Calculated properties

crystal & symmetry & functional & remark & energy of formation [eV/atom] & observed \\
\hline
SrPbAlTaO6 & F-43m & DFT (LDA) & doubtful: it includes the strain energy of another functional's geometry & -3.1 & - \\
triclinic ordered BaSi0.75Ge0.25O3 & P1 & hybrid DFT (HSE06) & - & -2.9 & - \\
orthorhombic MgAuAl & Cmcm & optB88-vdW & doubtful: it includes the strain energy of another functional's geometry & -0.4 & - \\
hexagonal Ti2VC2Si & P-6m2 & DFT (r2SCAN) & - & -0.9 & - \\
rhombohedral ZnLaPtAu & R3m & hybrid DFT (HSE06) & doubtful: it includes the strain energy of another functional's geometry & -0.9 & - \\
monoclinic ordered CaZn2STe0.5Se1.5 & C2 & DFT (r2SCAN) & - & -1.2 & - \\
LiGeTaO5 & C2/c & DFT-PBEsol & - & -2.3 & - \\
cubic TaRh7 & Fm-3m & DFT-PBEsol & - & -0.3 & - \\
hexagonal Ca3ZnAl3Ge2 & P-62m & DFT (r2SCAN) & - & -0.5 & - \\
δ-Ni2Al3 & P-3m1 & PET-OMat-S (machine-learned potential) & - & -0.6 & formation enthalpy -282.6 kJ/mol (δ) \\
Y2Rh3Cu & R-3m & DFT-PBEsol & - & -0.6 & - \\
cubic MgScIrPt & F-43m & DFT (r2SCAN) & - & -1.0 & - \\
monoclinic Se2Br & C2/m & PET-MAD-S 1.6+D3(BJ) (machine-learned potential) & - & -0.2 & - \\
trigonal ZrSi5C4Ge2 & P3m1 & hybrid DFT (HSE06) & - & 0.2 & - \\
tetragonal ZnLaCoAl2 & P4/mmm & hybrid DFT (HSE06) & doubtful: it includes the strain energy of another functional's geometry & -0.3 & - \\
monoclinic Sc3GaP4 & Pm & DFT-PBEsol & - & -0.9 & - \\
LiMgPdSn-type MnCoNiAl & - & hybrid DFT (HSE06) & - & -0.5 & - \\
LaTeSe2O & P4/nmm & DFT-PBEsol & - & -1.6 & - \\
rhombohedral KLi4NBr2 & R-3m & DFT-PBEsol & - & -1.0 & - \\
monoclinic K2CdSnS3Se & Cm & WC & doubtful: it includes the strain energy of another functional's geometry & -0.8 & - \\
rhombohedral Na2AgRhCl6 & R3 & DFT-PBEsol & - & -1.1 & - \\
SnGeC6 & P3m1 & DFT (r2SCAN) & - & 1.3 & - \\
Sn2GeSi7 & R3m & DFT (LDA) & doubtful: it includes the strain energy of another functional's geometry & 0.1 & - \\
monoclinic Ca4Pd4ZnAg & C2/m & PET-OMAD-S (machine-learned potential) & - & -0.6 & - \\
rhombohedral PtAuAg2 & R3m & AM05 & doubtful: it includes the strain energy of another functional's geometry & 0.0 & - \\
rhombohedral CaAg4Au & R3m & DFT-PBEsol & - & -0.2 & - \\
trigonal NaSrAlF6 & P312 & DFT (LDA) & - & -3.7 & - \\
rhombohedral MgZrO3 & R-3 & WC & - & -3.2 & - \\
Sc2InAlN4 & Cmmm & WC & doubtful: it includes the strain energy of another functional's geometry & -1.4 & - \\
NbRh2Cu & P4/mmm & MS2 & doubtful: it includes the strain energy of another functional's geometry & -0.4 & - \\
tetragonal PbSi6C & P-42m & DFT-PBEsol & - & 0.4 & - \\
rhombohedral YHBrI & R3m & HSE06+D3(BJ) & - & -1.8 & - \\